With r²SCAN+rVV10 with HSE06 band edges, we obtain for P63/mmc AgCoO2(10-10) on Pnnm RuAs2(010), fit 2 a ΔEv (AgCoO2 relative to RuAs2) of -1.12 eV and a ΔEc (AgCoO2 relative to RuAs2) of 0.673 eV.
Calculations on BeSe(110) on top of Cu2O(110) with r²SCAN+rVV10 with HSE06 band edges yield a ΔEv (BeSe relative to Cu2O) of -0.940 eV and a ΔEc (BeSe relative to Cu2O) of 0.444 eV.
With r²SCAN+rVV10 with HSE06 band edges, we obtain for BaB2Se6(001) on top of CoF2(100) a ΔEv (BaB2Se6 relative to CoF2) of 1.69 eV and a ΔEc (BaB2Se6 relative to CoF2) of -0.691 eV.
With r²SCAN+rVV10 with HSE06 band edges, we obtain for P42/nmc HfO2(100) on Ia-3 Ho2O3(110) (remark: 4f levels left out) a ΔEv (HfO2 relative to Ho2O3) of 0.375 eV and a ΔEc (HfO2 relative to Ho2O3) of 1.14 eV.